First-principles data

PBEsol gives a Mo dopant on a Nb site (3-fold site) in hexagonal niobium nitride (P-62m, hexagonal) (1 out of 18) a substitution energy of 1.5 eV.
r²SCAN+SOC predicts that an Al dopant on a Pt site (site 2 of 3) in orthorhombic Y2Pt4NiGa3 (C222, orthorhombic) (1 out of 12) (remark: doubtful: it includes the strain energy of another functional's geometry) has a substitution energy of 0.9 eV.
r²SCAN+rVV10 predicts that a Sn dopant on a Bi site (site 2 of 2) in tetragonal Ag2Bi2O2SSe (P4mm, tetragonal) (1 out of 8) (remark: doubtful: it includes the strain energy of another functional's geometry) has a substitution energy of 0.4 eV.
r²SCAN+rVV10 gives a Se dopant on an O site (5-fold site) in monoclinic Sr2NiPoO6 (C2/m, monoclinic) (1 out of 18) a substitution energy of 3.8 eV.
LDA predicts that a Rh dopant on a Ti site in 1T-titanium disulfide (1 out of 9) (remark: doubtful: it includes the strain energy of another functional's geometry) has a substitution energy of 3.0 eV.
SevenNet-0 (machine-learned potential) predicts that a Si dopant on an As site (site 1 of 2) in triclinic Sc6P2As3Sb (P-1, triclinic) (1 out of 9) has a substitution energy of 1.7 eV.
r2SCAN gives Zn substituting for In (11-fold site) in Au7In6Sn2 (R3) (1 in 12) a substitution energy of 0.0 eV.
PBEsol predicts that a Li dopant on a Zn site in monoclinic Gd2ZnO4 (C2/m, monoclinic) (1 out of 4) has a substitution energy of 0.3 eV.
r2SCAN gives Bi substituting for V in Sr3HfV2O9 (P-3m1) (1 in 4) a substitution energy of 5.9 eV.
r²SCAN+D3(BJ) predicts that a Bi dopant on a Te site (site 3 of 3) in trigonal TiPt2Se3Te3 (P3m1, trigonal) (1 out of 12) has a substitution energy of 0.3 eV.
rVV10 predicts that a Cl dopant on a Se site (next to 1 Ti and 2 Zr) in monoclinic ordered Zr0.5Ti0.5Se2 (P2/m, monoclinic) (1 out of 16) has a substitution energy of -1.1 eV.
HSE06 gives a N dopant on an O site (next to 1 Cd and 5 Mg) in orthorhombic ordered Mg0.75Cd0.25O (Cmmm, orthorhombic) (1 out of 16) a substitution energy of 5.6 eV.
r²SCAN+rVV10 gives a Cr dopant on a Si site in Heusler MnFe2Si (1 out of 8) (remark: doubtful: it includes the strain energy of another functional's geometry) a substitution energy of 2.9 eV.
HSE06 predicts that an As dopant on an In site in trigonal indium antimonide (P3m1, trigonal) (1 out of 18) has a substitution energy of 1.6 eV.
rev-vdW-DF2 gives Al substituting for Ga in ZrCu2Ga (Fm-3m) (1 in 8) (remark: doubtful: it includes the strain energy of another functional's geometry) a substitution energy of -0.3 eV.
HSE06 gives a Ge dopant on a Si site in hexagonal LuAuSi (P-6m2, hexagonal) (1 out of 8) a substitution energy of 0.0 eV.